Calculated properties

As substituting for Si at the Σ5 (310)[001] symmetric tilt grain boundary in diamond-cubic Si, charge 0, one solute atom per 0.94 nm²
functional: DFT (PBEsol)
remark: not checked against measurements; a carrier is delocalized, so it depends on the cell's size
segregation energy at the preferred site with respect to the substitutional position in bulk Si (negative = exothermic): -0.12 eV